Computed values

We ran r2SCAN on a configurationally random alloy of Ti0.75Zr0.25Si (Pnma) and found that its enthalpy of mixing is 30.4 meV atom⁻¹, its alloy interaction parameter is 0.324 eV per shared site, its density ρ is 4.64 g/cc and its deviation from Vegard's law, (V − V_Vegard)/V_Vegard is 0.7 %. When a configurationally random alloy of Cu3AsS2Se2 (I-42m) is calculated with r2SCAN, the enthalpy of mixing is 6.8 meV atom⁻¹, the alloy interaction parameter is 0.054 eV per shared site, the density ρ is 5.13 g/cc and the deviation from Vegard's law, (V − V_Vegard)/V_Vegard is 0.0 %.